{"compound": "RbCuSbCl6", "space_group": "P1", "method": "r2SCAN+rVV10", "electron mass (at 10° from [111]) [m_e]": 41, "electron mass (at 16° from [11−1]) [m_e]": 49}
{"compound": "CsMn4O8", "space_group": "#12", "method": "r2SCAN+U", "shear modulus [GPa]": 27.2, "Young's modulus [GPa]": 69.8, "Poisson ratio": 0.28, "density [g/cm³]": 3.79, "hydrostatic bulk modulus [GPa]": 40.3, "universal anisotropy index": 16}